Calculated properties

DD-PBE0 on HSE06 geometries predicts that a Si–Ti defect pair (Si_Hf–Ti_Hf) in o-HfO2 (Pca21, No. 29) (charge -3, spin 3/2, about C1 symmetry) (remark: a state with opposed spins is lower; the ground state is unsure; the electron may be partly the host's own) has a net spin on all the Hf atoms of 0.13 electrons, a net spin on all the O atoms of 0.61 electrons, a net spin on all the Si atoms of 0.60 electrons and a net spin on all the Ti atoms of 1.66 electrons.
HISS predicts that a P–H defect pair (P_Si–H_i) in quartz (SiO2) (P3221, No. 154) (net spin 1 μB at charge -1 and 0 μB at charge -2, in a metastable form at charge -2) (remark: one charge is never the lowest (negative U); the pair isn't bound at some charges; this method missed its lab check) has a transition level above valence band (-1/-2) of 8.36 eV and a transition level below conduction band (-1/-2) of 0.61 eV.